compound & functional & remark & work of separation W$_{sep}$ [J m⁻²] \\
\hline
hexagonal Hf$_5$Ge$_3$(10$\bar{1}$0) on top of tetragonal SrTiN$_2$(001) & r²SCAN+rVV10 & this method failed a lab check: work of separation & 2.04 \\